Calculated properties

hybrid DFT (HSE06) predicts that tetragonal Be₂GeSiAs₄ in I-4 has a calculated electronic band gap of 1.26 eV.
hybrid DFT (HSE06) predicts that orthorhombic SrAg₂VS₄ in I222 has a calculated electronic band gap of 0.00 eV.